{"compound": "CdPd₂Sr₂", "space_group": "Immm, orthorhombic", "method": "r²SCAN", "calculated electronic band gap [eV]": 0.00}
{"compound": "Ti2WS8", "space_group": "Pm", "method": "r²SCAN+rVV10", "volume per atom [A^3/atom]": 18.9}
{"compound": "sodium yttrium sulfide (NaYS₂)", "space_group": "R3̄m, rhombohedral", "method": "r²SCAN+rVV10", "lowest optical phonon frequency at Γ [cm^-1]": 135, "highest phonon frequency at Γ with the non-analytical term correction [cm^-1]": 337}
{"compound": "La₆B₂C₃Br₃", "space_group": "P2/m, monoclinic", "method": "r²SCAN", "net spin moment [μB per atom]": 0.00}